Simulation summary

With harmonic transition-state theory on optB88-vdW//rev-vdW-DF2, we obtain for the reaction Ru(C2H5)Cp(CO)* → Ru(C2H5)(CO)* + (Cp)* on Ru(10-11) (remark: the same calculation in rev-vdW-DF2 missed its lab check on barriers; only an estimate, as no saddle converged) a log10(k_rev/s⁻¹) at 300 °C, per site at unit coverages of 9.4.

With harmonic transition-state theory on r2SCAN+rVV10//rev-vdW-DF2, we obtain for SiHCl3* dissociation into SiCl3* and H* on Si-terminated NiSi2(111) with 15.6 preadsorbed Ni atoms per nm² (lateral cell area: 1.15 nm²) (remark: the same calculation in rev-vdW-DF2 missed its lab check on clean surfaces' barriers; only an estimate, as no saddle converged; may be too fast, as any rise to the separated fragments isn't counted; a reactant or product has no intact minimum) a log10(k_rev/s⁻¹) at 300 °C, per site at unit coverages of 12.6.

With harmonic transition-state theory on optB88-vdW//rev-vdW-DF2, we obtain for the reaction OH* → H* + O* on Si-terminated IrSi(011) (axes b < a < c) precovered with 15.3 Si per nm² (lateral cell area: 1.57 nm²) (remark: the same calculation in rev-vdW-DF2 missed its lab check on clean surfaces' barriers; the surface itself rearranges; the barrier may be too high, as the path starts above the reactants' lowest state; the layer is metastable) a log10(k_rev/s⁻¹) at 300 °C, per site at unit coverages of -2.3.

With harmonic transition-state theory on rev-vdW-DF2, we obtain for SiH2I2* dissociation into SiHI2* and H* on Si-terminated Mo3Si(110) with 7.4 preadsorbed Br atoms per nm² (lateral cell area: 1.35 nm²) (remark: this method missed its lab check on clean surfaces' barriers; the layer rearranges into a higher form than its reference, and a lower one may exist; an adsorbed state may be short-lived; only an estimate, as no saddle converged) a log10(k_rev/s⁻¹) at 300 °C, per site at unit coverages of 11.1.